Calculations on AgCuSe [P6₃/mmc, no. 194] with HSE06 (remark: doubtful: it includes the strain energy of another functional's geometry) yield a formation enthalpy of -0.1 eV atom⁻¹.
With EAM (force field), we obtain for Co₃Pt₂Ni₃ [R3̄m, no. 166] a bulk modulus of 216 GPa.